First-principles data

We ran AM05 on the point defect $\mathrm{Sr_{K}}$ (next to 4 K, 3 Mg and 4 Sn) in Sn$_{2}$CdMgK$_{4}$ (P$\bar{6}$m2) (1 in 16) (remark: doubtful: it includes the strain energy of another functional's geometry) and found that its energy of substitution is -0.5 eV.